First-principles data

Q: What does GGA-PBE give for tetragonal BiPdHf (space group No. 107)?
A: The mean atomic volume is 22.3 Å^3/atom.

Task: estimate the PBE+D3(BJ) result for rhombohedral PbSiAs₂ (space group No. 160).
Answer: mean atomic volume 28.2 Å^3/atom